Computed values

## aqueous species MoO₂(C₃H₄O₃)(OH)(H₂O)⁻, octahedral, singlet, ligand bound by 1 alcohol O and 1 carboxyl O; ligand, in any protonation state: L-lactate
B3LYP-D4/C-PCM with 12 explicit outer waters results
mean bond length from Mo to the ligand's alcohol O: 1.929 Å
mean Mo–O_carboxyl distance: 2.150 Å
average Mo–O distance to the oxo ligands: 1.731 Å
average Mo–O distance to the hydroxo ligands: 1.907 Å
⟨r(Mo–OH2)⟩: 2.515 Å
count of donated hydrogen bonds to outer-sphere water: 3